Formula & Case & Method & Remark & Result \\
\hline
amorphous MoO3 with 4.1 OH per nm² (a model of molybdenum's native oxide), carrying the product of Ru(PhEt)(Et-chd) → Ru(PhEt)* + Et-chd & reaction Ru(PhEt)* + H2 → Ru(H2)* + PhEt, 1.46 nm² cell, gas at 10 Pa & transition-state theory on r²SCAN+rVV10 & not checked against measurements; a lower path may exist; from a constrained structure, not a true saddle; its electronic state is in doubt; one patch of a glass that a learned potential made; the precursor's own reaction is doubtful; with estimated vibrations & decadic logarithm of the reaction probability per incident molecule at 250 °C -9.0 \\
clean W(110) surface & tris(methylcyclopentadienyl)yttrium adsorbed on a full inhibitor layer of (dimethylamino)trimethylsilane (bound by SiMe3(NMe2) → SiC5H14N* + ½ H2; 2.0 per nm²), less one molecule per cell,, 1.48 nm² of surface per supercell & r²SCAN+rVV10 & not checked against measurements & molecular ΔE$_{ads}$ (negative for binding) -2.61 eV \\
methylated a-SiO$_2$ (SiOCH model) with 2.8 Si-CH$_3$ and 1.4 OH per nm² & reaction O-H* + NiCp2 → O-Ni(C5H5)* + CpH (NiCp2 = bis(cyclopentadienyl)nickel), lateral cell area 1.45 nm², under 10 Pa of gas & transition-state theory on rev-vdW-DF2//r²SCAN+rVV10 & this method missed its lab check on sticking probabilities; its electronic state is in doubt; one patch of a glass that a learned potential made; the slab may have a lower form & log10 of the back-reaction rate constant in s⁻¹ at 250 °C 9.1 \\
Si$_{0.5}$Ge$_{0.5}$(100) terminated with OH on the Si atom and H on the Ge atom of every dimer, on alternate sides of the row & reaction O-[C3H9Si]* + HfCl4 → O-HfCl3* + [C3H9Si]Cl at a full inhibitor layer of (dimethylamino)trimethylsilane (bound by SiMe3(NMe2) + H* → SiC3H9* + C2H7N; 3.3 per nm²), less one molecule per cell,, lateral cell area 1.22 nm², under 10 Pa of gas & transition-state theory on ωB97M-V//r²SCAN+rVV10 & not checked against measurements; one random arrangement of the alloy; with estimated vibrations & decadic logarithm of the rate coefficient in s⁻¹ for reaction out of the adsorbed state at 250 °C -9.3 \\
bare (100) face of TiN & reaction [C3H4F3S]* + Ru(tmm)(CO)3 → [C3H4F3S]Ru(tmm)(CO)2* + CO (Ru(tmm)(CO)3 = tricarbonyl(trimethylenemethane)ruthenium) at a full inhibitor layer of CF3C2H4SH (bound by CF3C2H4SH → C3H4SF3* + ½ H2; 5.6 per nm²), less one molecule per cell,, lateral cell area 1.78 nm², under 10 Pa of gas & transition-state theory on optB88-vdW//r²SCAN+rVV10 & not checked against measurements; from a constrained structure, not a true saddle; its electronic state is in doubt; the final products' energy is unknown; with estimated vibrations & log10 of the net turnover frequency in s⁻¹ at 150 °C, neglecting competing reactions -49.2; log10 of the net turnover frequency in s⁻¹ at 250 °C, neglecting competing reactions -40.3; log10 of the net turnover frequency in s⁻¹ at 350 °C, neglecting competing reactions -34.1 \\
amorphous HfO$_2$ with 6.7 OH/nm² & ZrCl4 adsorbed on a full inhibitor layer of (dimethylamino)trimethylsilane (bound by SiMe3(NMe2) + H* → SiC3H9* + C2H7N; 2.5 per nm²), less one molecule per cell,, 1.19 nm² of surface per supercell & transition-state theory on ωB97M-V//r²SCAN+rVV10 & not checked against measurements; one patch of a glass that a learned potential made; with estimated vibrations & E$_a$(molecular desorption, 250 °C) in the Arrhenius rate law 2.43 eV; common logarithm of k$_{des}$ in s⁻¹ for the molecularly adsorbed species leaving intact at 150 °C -9.9; common logarithm of k$_{des}$ in s⁻¹ for the molecularly adsorbed species leaving intact at 250 °C -4.4; common logarithm of k$_{des}$ in s⁻¹ for the molecularly adsorbed species leaving intact at 350 °C -0.6 \\
Cu2O(100) with 5.6 bridging OH per nm² (a model of copper's native oxide), carrying the product of Ru(C6H6)(chd) → C12H13Ru* + H* (by C-H scission, and then H2O leaves to the gas, taking the surface's OH with it) & H2 adsorbed, lateral cell area 1.43 nm², under 10 Pa of gas & transition-state theory on r²SCAN+rVV10 & not checked against measurements; the precursor's own reaction is doubtful & base-10 logarithm of the equilibrium fractional coverage of the intact adsorbate at 250 °C, without reactions -7.9 \\
bare Cu(111) & reaction [C4H9S]* + Ru(tmm)(CO)3 → [C4H9S]Ru(tmm)(CO)2* + CO (Ru(tmm)(CO)3 = tricarbonyl(trimethylenemethane)ruthenium) at a full inhibitor layer of butanethiol (bound by BuSH → C4H9S* + ½ H2; 6.1 per nm²), 1.48 nm² cell, gas at 10 Pa & transition-state theory on r²SCAN+rVV10 & not checked against measurements; from a constrained structure, not a true saddle; the final products' energy is unknown; with estimated vibrations & log10 of the net turnover frequency in s⁻¹ at 150 °C, neglecting competing reactions -87.9; log10 of the net turnover frequency in s⁻¹ at 250 °C, neglecting competing reactions -71.3; log10 of the net turnover frequency in s⁻¹ at 350 °C, neglecting competing reactions -60.0 \\
amorphous Si$_2$N$_2$O (1.7 NH$_2$/nm², 3.4 OH/nm², 3.4 NH/nm²) & reaction O-H* + Hf(OtBu)4 → O-Hf(OtBu)3* + tBuOH (Hf(OtBu)4 = tetrakis(tert-butoxo)hafnium), 1.18 nm² of surface per supercell & r²SCAN+rVV10 & its edge-sharing tetrahedra may be unusually reactive; one patch of a glass that a learned potential made; the slab has a lower form & length of the new Hf-O bond in the product 1.95 Å \\
La$_2$O$_3$(0001) (hexagonal, hydroxylated, 10.0 OH/nm²) & reaction HfCl4 → HfCl3* + Cl* at a full inhibitor layer of butanethiol (bound by BuSH + OH* → C4H9S* + H2O; 5.8 per nm²), lateral cell area 1.20 nm², under 10 Pa of gas & transition-state theory on r²SCAN+rVV10 & not checked against measurements; an unconfirmed saddle; includes a rearrangement of the surface; other bonds change too; the inhibitors move aside, over an unknown barrier; the product can fall back, so it assumes a further step that takes 1 s; the slab has a lower form; the surface has many forms, and lower ones may exist; with estimated vibrations & log10 of the net turnover frequency in s⁻¹ at 150 °C, neglecting competing reactions -27.1; log10 of the net turnover frequency in s⁻¹ at 250 °C, neglecting competing reactions -24.6; log10 of the net turnover frequency in s⁻¹ at 350 °C, neglecting competing reactions -22.9 \\
Si(100)-(2×1), with one H on each dimer atom, carrying the product of Si-H* + Ru(tmm)(CO)3 → Si-Ru(CO)3(tmm·H)* & reaction Ru(CO)3(tmm·H)* + H2 → RuH(CO)3* + tmm·H2, 1.18 nm² cell, gas at 10 Pa & transition-state theory on HSE06-D3(BJ)//r²SCAN+rVV10 & not checked against measurements; the precursor's own reaction is doubtful & Arrhenius activation energy of the reaction from the adsorbed state at 250 °C 1.18 eV; decadic logarithm of the rate coefficient in s⁻¹ for reaction out of the adsorbed state at 250 °C -1.2; log10 of the back-reaction rate constant in s⁻¹ at 250 °C -1.9; Arrhenius activation energy of the gaseous product's desorption step, 250 °C 1.03 eV; log10 k$_{des}$ (k$_{des}$ in s⁻¹) for the gaseous product at 250 °C 7.8; decadic logarithm of the reaction probability per incident molecule at 250 °C -13.4 \\
bare cubic TaN(100), distorted & reaction MoO2Cl2 → MoO2Cl* + Cl* at a full inhibitor layer of aniline (bound by aniline → C6H6N* + ½ H2; 3.9 per nm²), 1.54 nm² of surface per supercell & r²SCAN+rVV10 & not checked against measurements; a surface atom is drawn up, over an unknown barrier; its electronic state is in doubt; the ideal slab's distortion is peculiar to this cell & reaction energy to the adsorbed products, relative to the separated reactants -1.41 eV \\
bare (110) face of NiAl & reaction MoCl5 → MoCl4* + Cl* at a full inhibitor layer of butanethiol (bound by BuSH → C4H9S* + ½ H2; 6.5 per nm²), 0.92 nm² of surface per supercell & r²SCAN+rVV10 & a surface atom is drawn up, over an unknown barrier; an unconfirmed saddle; the inhibitors move aside, over an unknown barrier & partial charge of the reacting Al atom at the transition state from Bader analysis 1.69 e; partial charge of the reacting Mo atom at the transition state from Bader analysis 1.46 e; partial charge of the reacting Cl atom at the transition state from Bader analysis -0.82 e \\
amorphous WO$_3$ with 4.1 OH/nm² (model of the native oxide on W) & tricarbonyl(trimethylenemethane)ruthenium adsorbed on a full inhibitor layer of 3-hexyne (bound by hexyne + H* → C6H11*; 2.7 per nm²), 1.46 nm² of surface per supercell & r²SCAN+rVV10 & one patch of a glass that a learned potential made & min. d(H···H) between adsorbate and inhibitor 2.17 Å; height of the precursor's Ru relative to the undisturbed layer's topmost non-H atom 0.6 Å; Bader charge of the adsorbate -0.01 e \\
bare Mo(110) & reaction Ru(acac)2(CO)2 → C12H13O6Ru* + H* (by C-H scission; Ru(acac)2(CO)2 = bis(acetylacetonato)dicarbonylruthenium), 1.54 nm² cell & optB88-vdW//r²SCAN+rVV10 & not checked against measurements & reaction energy from the separated reactants to the adsorbed products, with the surface annealed -5.62 eV \\
bare Ru(10-10) & bis(ethylcyclopentadienyl)ruthenium adsorbed on a full inhibitor layer of aniline (bound by aniline → C6H6N* + ½ H2; 3.3 per nm²), 0.92 nm² cell & transition-state theory on rev-vdW-DF2//r²SCAN+rVV10 & not checked against measurements; crowded by its periodic images; its electronic state is in doubt; r2SCAN+rVV10's magnetism here may be an artefact; with estimated vibrations & E$_a$(molecular desorption, 250 °C) in the Arrhenius rate law 0.80 eV; common logarithm of k$_{des}$ in s⁻¹ for the molecularly adsorbed species leaving intact at 150 °C 8.7; common logarithm of k$_{des}$ in s⁻¹ for the molecularly adsorbed species leaving intact at 250 °C 10.5; common logarithm of k$_{des}$ in s⁻¹ for the molecularly adsorbed species leaving intact at 350 °C 11.7 \\